Within GFN1-xTB (tight binding), ordered Sn$_{0.25}$Si$_{0.75}$C [P3m1] (+3% biaxial strain in the (0001) plane) is found to have a calculated band gap E$_{g}$ of 2.07 eV.